{"formula": "monoclinic HfO2", "case": "W(Hf)-Sn(Hf) complex, charge -1, spin 1/2, about C1 symmetry, nucleus: Hf with 7 O at 2.05 to 2.24 Å, 3.4 Å from the atom with the most spin", "xc": "r2SCAN on HSE06 geometries", "remark": "hardly checked against measurements for such a metal; this charge is never the stable one; may be spin-contaminated; the isotropic part lacks core polarization", "isotropic ¹⁷⁷Hf hyperfine coupling a [MHz]": 15.7, "axial ¹⁷⁷Hf hyperfine coupling b (A∥ = a + 2b) [MHz]": 0.45}